Calculated properties

crystal, space group, system, functional, remark, average electron effective mass [m0]
orthorhombic Ni₂Se₃, Cmcm, -, DFT (r2SCAN), -, 0.49
La2STeH2, P-3m1, "+3% uniaxial strain along [1-100], other dimensions held", MVS, -, 0.42
cubic RhSrRbF₆, F-43m, -, MN15-L, -, 1.34
Sr3Sc2O6, I4/mmm, +6.75% shear strain between [100] and [001], r²SCAN+rVV10, -, 1.31
orthorhombic Cs₃H₂F, Immm, -, DFT (PBEsol), doubtful, 0.77
trigonal GeGaBiSe, P3m1, -, r²SCAN+D3(BJ), -, 0.51
orthorhombic C₂N₂S₂Se, Pnma, +3.6% biaxial strain parallel to (001), HISS, -, 0.82
CsLaTe2, P63/mmc, -, PBEsol+SOC, -, 0.52
monoclinic TiSi₃O₈, P2/m, +1% biaxial strain parallel to (001), DFT (r2SCAN), doubtful, 1.21
rhombohedral AlLaP₂O₆, R-3m, -, r²SCAN+D4, doubtful, 8.68
monoclinic Cd₃S₂Te, Cm, "(001) plane strained biaxially by +4.5%, remaining dimensions unchanged", DFT (PBEsol), -, 0.07
orthorhombic osmium tetraphosphide, C222₁, -, hybrid DFT (HSE06), -, 0.33
tetragonal Zn₂HgCdS₄, I-42m, -, GLLB-SC, -, 0.15
monoclinic Sc₄S₄TeSe, C2/m, -, rev-vdW-DF2, doubtful, 0.68
hexagonal Mo₂WSe₆, P-6m2, +3% biaxial strain parallel to (0001), rMGGAC, -, 0.67
monoclinic C₅F₂BrI₂N, P2₁/c, -, HSE06+D3(BJ), -, 2.01
orthorhombic strontium zirconate, Cmcm, -, DFT (PBEsol), -, 0.60
trigonal Zn₅CdS₅Se, P3m1, -, vdW-DF3-opt2, -, 0.14
KBiHf2O6, Amm2, -, DFT (PBEsol), -, 1.07
trigonal beryllium sulfide, P-3m1, -, GLLB-SC, -, 0.54
C12H10Cl2ZnN2O4, P-1, -, rVV10, -, 2.72
triclinic C₂₀F₁₄N₄, P-1, at 3 GPa, HSE06+D3(BJ), doubtful, 3.03
orthorhombic barium metaniobate, Pmma, -, DFT (PBEsol), -, 0.62
Au2Al2SeS3, C2, -, DFT (r2SCAN), -, 0.35